crystal  space group  system  method  remark  result
orthorhombic copper germanate  -  -  r2SCAN+U+rVV10  -  formation energy -1.4 eV per atom
antiperovskite Ca3SbN  -  -  r2SCAN  -  shear modulus 54 GPa; Young's modulus 126 GPa
Na6Ga2O8He  P1  non-spin-polarized  r2SCAN  -  density 3.09 g/cm³; cohesive energy 3.46 eV/atom
WIn2O4  C2  (001) facet  r2SCAN+rVV10  -  ionization energy 5.0 eV
GaHgO2  C2/m  -  r2SCAN  -  magnetic moment 0.0 μB per atom
ordered Hf0.5Ti0.5N  P6_3/mmc  -  r2SCAN  -  density 10.03 g/cm³; cohesive energy 7.03 eV/atom; states at Fermi level 0.264 per eV per atom
GdRbO2  R-3m  -  r2SCAN+rVV10  -  largest atomic moment 6.86 μB; magnetisation 0.00 T; lead of parallel spins over the best other order -4 meV per magnetic atom
Ba3Si2Se2  P2_1/m  -  r2SCAN  -  magnetic moment 0.0 μB per atom
TaTiMgLiO6  R3  -  r2SCAN  -  formation energy -3.1 eV per atom
W10Sb3Se17  Pm  -  r2SCAN+rVV10  the magnetic order is undecided  largest atomic moment 0.17 μB; magnetisation 0.01 T; size of the spin polarisation at Fermi level 27 %; lead of parallel spins over the best other order 0.0 meV per magnetic atom
SnTaRu2  I4/mmm  -  r2SCAN  -  formation energy -0.3 eV per atom
Pb12O17  P2/m  (100) facet  r2SCAN  -  adsorption energy of H2O by r2SCAN -0.62 eV
fluorite-type platinum dialuminide  -  (331) facet  r2SCAN  -  surface energy 1.5 J/m²
InTlPtPd  Cmcm  -  PBEsol  -  volume 19 Å³ per atom
Ta26PmC27  P-3m1  -  r2SCAN  4f moments left out  magnetic moment 0.0 μB per atom
B20 manganese monogermanide  -  (110) facet, slab: large  RPBE  -  adsorption energy of C by RPBE 2.10 eV; adsorption energy of O by RPBE 0.04 eV; adsorption energy of C less that of O by RPBE 2.06 eV
V5Te4  C2/m  -  r2SCAN+rVV10  -  density 6.57 g/cm³; energy above competing phases 9 meV/atom; cohesive energy 4.41 eV/atom; states at Fermi level 0.03 per eV per atom
Ba2SrAs4  Fdd2  neutral Ba vacancy  r2SCAN+rVV10  -  change of the net moment by a vacancy 0.00 μB
HfGa2Se4  P3m1  (0001) facet  r2SCAN  -  surface energy 0.0 J/m²
Ba5O4Te  Cmmm  -  r2SCAN  -  computed band gap 2.3 eV
YbGaAlSe2S2  P4  -  HSE06 with spin-orbit coupling  -  spin splitting at the conduction edge in HSE06 0.000 meV; linear coefficient of the conduction edge's spin splitting in HSE06 0.02 eV Å; share of Rashba's pattern in the conduction edge's spins in HSE06 0.00 %; valley splitting of the valence edge in HSE06 0.000 meV; excess of the least direct gap over the band gap with spin-orbit coupling in HSE06 0.01 eV
W6ThLa3O24  P-1  -  HSE06  -  computed band gap 1.4 eV
La3Ga2CrO9  C2  -  r2SCAN  -  largest atomic moment 2.35 μB; magnetisation 0.00 T; lead of parallel spins over the best other order -28 meV per magnetic atom
Y2Sr5O8  Cmcm  -  r2SCAN+rVV10  -  density 5.17 g/cm³; energy above competing phases 53 meV/atom; cohesive energy 6.04 eV/atom